DFT results

With HSE06 on r²SCAN geometries, we obtain for 4H-SiC (P63mc) doped with tellurium to 1.0×10²¹ cm⁻³ (2.08% of the silicon sites) (ordered array of neutral impurities on hexagonal (h) sites, 4 nearest-neighbor C, pure host's r2SCAN lattice, local symmetry 3m, spin-orbit coupling neglected) (remark: not checked against measurements; another form is close in energy, and other methods may prefer it) a calculated mean energy of the Te p level in the gap (above the valence band edge) of 2.14 eV, a calculated bottom of the Te p level in the gap (above the valence band edge) of 2.14 eV, a calculated top of the Te p level in the gap (above the valence band edge) of 2.14 eV, a filling of the Te p level in the gap of 100 % and a share on Te of the Te p level in the gap of 34 %.